Computed values

Compound; System; Method; Remark; Thermodynamically stable charge state for all Fermi levels in the gap of amorphous InGaZn4O7 [e]
Al on Zn's site near the interface of amorphous Al2O3 on amorphous InGaZn4O7; 1.5 Å into the amorphous InGaZn4O7 from interface 2, at a site bonded to 4 O; TASK; "one site in one model; shallow levels aren't counted"; 1
indium interstitial near the heterointerface of an amorphous HfO2 film on amorphous InGaZn4O7; 2.7 Å into the amorphous HfO2 from interface 1, bonded to 5 O at charge +3, bonded to 2 Hf + 3 O at charge +1; HISS; "one site in one model; shallow levels aren't counted"; 3